DFT results

compound & theory & remark & height of the Sb atom above the outermost atomic plane (q = 0) [angstrom] & atomic charge of Sb by Bader partitioning, total charge 0 [e] & total spin magnetisation (q = -1) [μ_B] & shortest Sb–S bond length, charge state -1 [angstrom] & height of the Sb atom above the outermost atomic plane (q = -1) [angstrom] & atomic charge of Sb by Bader partitioning, total charge -1 [e] \\
\hline
Sb adatom on free-standing monolayer 2H-WS$_{2}$ & HSE06 & such sites, shapes and spins missed their lab check & 3.68 & 0.03 & 0.0 & 2.34 & 2.36 & -0.03 \\